First-principles data

| Compound | Case | Functional | Remark | Magnitude of the imaginary frequency with all other glass atoms fixed [1/cm] | B–O distance (attacked atom to leaving atom) [Å] | Distance between the attacked B and the attacking H of the molecule [Å] | d(H_attacking–H_transferred) [Å] | d(O_leaving–H_transferred) [Å] |
|---|---|---|---|---|---|---|---|---|
| borosilicate glass with four B to 15 Si (modelled as Si30B8O72) | reaction B-O + H2 → B-H + H-O of one molecule with one B-O bond, at one 1.36 Å bond picked as typical, with the attacked B bonded to 3 O, and the leaving O to 1 B and 1 Si at an angle of 149° to the bond, at the transition state | r²SCAN+rVV10 | the glass is a bond-switching model | 1316 | 1.60 | 1.39 | 1.07 | 1.19 |